| Formula | Symmetry | Method | Minimum direct band gap (evGW0) [eV] |
|---|---|---|---|
| zirconium nitride fluoride | P2_1/c, no. 14 | evGW0 from r2SCAN | 4.17 |
| magnesium indium telluride | I-4, no. 82 | evGW0 from r2SCAN | 2.47 |